First-principles data

SiH3CH3 adsorbed on Si-terminated NiSi2(111) precovered with 15.6 Ni per nm², 1.15 nm² cell by optB88-vdW//rev-vdW-DF2 (remark: the same calculation in rev-vdW-DF2 missed its lab check on clean surfaces) -> adsorption energy (negative if bound) -1.39 eV